Formula & Symmetry & System & Method & Remark & Result \\
\hline
(110) cubic BAs surface & - & 10.2 Å thick & PBE+D3(BJ) & - & electron affinity (EA) 4.52 eV \\
LiHS & Pmc21 & neutral S vacancy (site 2 of 2), 24-atom cell & r2SCAN & - & mean outward displacement of first-shell atoms from the defect site -1.472 angstrom; maximum host-atom displacement 1.472 angstrom \\
Sn$_2$Hf & - & thin film exposing the (0001) face, approximately 13 Å thick, with Pb on the outermost Sn sites & WC & - & vacuum work function 4.02 eV \\
PbGeCSi & #160 & - & PBEsol & - & volume 19.7 Å^3/atom \\
Si2CGe & P3m1 & N substituting for C, 1 in 9 & vdW-DF-cx & - & average DOS within approximately ±0.4 eV of the Fermi level 0.211 states/eV per atom \\
NbW2GeSi5 & Cm & neutral Ge-on-W antisite defect (next to 2 Ge and 8 Si), 27-site supercell, all Δμ = 0 relative to the elemental phases & PBEsol & - & formation enthalpy 4.20 eV \\
(0001) TaGe$_2$ surface & #180 & 6.7 Å thick & AM05 & - & vacuum work function 4.19 eV \\
(010) Ni$_2$GeSi surface & #11 & 6.7 Å thick & PW91 & doubtful: it includes the strain energy of another functional's geometry & surface energy σ 1.58 J/m2 \\
CoNiCu & Imm2 & (010) surface, 3.6 Å film & PBEsol & - & average DOS within approximately ±0.2 eV of the Fermi level 1.341 states/eV per atom; spin polarization near E$_F$ -76.86 %; largest atomic spin magnetic moment 1.849 μB \\
(100) SnNiCu$_2$ surface & #59 & 4.3 Å thick & PBEsol & - & surface energy σ 1.22 J/m2 \\
SbVS$_4$ & #10 & - & LDA (VWN) & doubtful & average DOS within approximately ±0.2 eV of the Fermi level 0.398 states/eV per atom \\
Co$_2$W$_2$BP & #31 & - & MACE-MPA-0 (machine-learned potential) & - & volume 11.1 Å^3/atom \\
chalcopyrite AlLiTe$_2$ & - & - & PBEsol & - & highest phonon frequency at q = 0 for the cell used in the calculation 336.7 cm^-1 \\
Ga$_2$In$_2$P$_2$SbAs & #6 & - & r2SCAN+D3(BJ) & doubtful: it includes the strain energy of another functional's geometry & ΔE$_f$ -0.34 eV/atom \\
Nb$_2$TaN$_5$ & #36 & - & PBEsol & - & electron effective mass m* 0.38 m_e \\
rhombohedral WS$_2$ & - & atomically thin sheet, 4-layer stack & optB88-vdW & doubtful & electron affinity (EA) 4.14 eV \\